Simulation summary

r2SCAN meta-GGA predicts that Mn in dilute solid solution in α-IrSn<sub>4</sub> (remark: it replaces Sn) has a heat of solution ΔH<sub>sol</sub> at the solubility limit of 0.04 eV, a volume change ΔV of -5.9 Å³ per solute atom and a magnetic moment m of the solute of 4.3 μB.

DD-RSH-CAM gives an interstitial H atom in AgBSe<sub>2</sub> in I-42d, #122 a (-/+) charge transition level above the VBM of 0.96 eV and a (-/+) charge transition level below the CBM of 1.87 eV.